Simulation summary

Formula & Space group & Functional & Remark & Energy of mixing from Ga3Sc2AlN6 and Ga3Sc2AlP6 in the P31m structure [meV/atom] \\
\hline
Ga3Sc2AlP5N & P31m & LDA & doubtful: it includes the strain energy of another functional's geometry & 139.7 \\